First-principles data

crystal; system; method; remark; atom-projected weight of Nb at the conduction band edge E_C [%]; exchange splitting of the conduction band minimum (minority minus majority spin) [eV]
α-Ga2O3 (R-3c) with a 6.25% Nb fraction on the Ga sublattice (2.6×10²¹ cm⁻³); neutral dopants in a periodic supercell, undoped r2SCAN lattice parameters, without SOC; HSE06 on r²SCAN geometries; not checked against measurements; 0.7; 0.037